DFT results

AsBaSb(0 1 0) slab (space group P2₁/m), thickness t = 6.4 Å by PBEsol → WF 3.4 eV
AgCu2 (space group I4/mmm), (110) surface, 9.6 Å film by r²SCAN → WF 4.3 eV
MgPdRhSc(1 1 0) slab (space group F4̄3m), thickness t = 8.9 Å by r²SCAN+SOC → WF 4.0 eV
In₂Te, film, in (110) orientation,, thickness ~12 Å, Ag replacing the outermost In atoms by rMS-RPBEl (remark: doubtful) → WF 4.2 eV
Al₂CuRu₃(101̄0) slab (space group P3̄m1), thickness t = 14.5 Å by HSE06 → WF 4.8 eV
Ir3Co4 (space group I4/mmm), (001) surface, 12.2 Å film by r²SCAN → WF 5.1 eV
gallium-III(1 1 0) slab, thickness t = 9.9 Å by HSE06 → WF 4.3 eV; vs experiment: Ga (phase not stated): work function 4.2 eV (polycrystal or average over low-index faces)
Ag₃Au₈, film, in (100) orientation,, ~13 Å slab cut parallel to {510} of the cubic parent structure, with Cu occupying the outermost Au sites by WC → WF 4.6 eV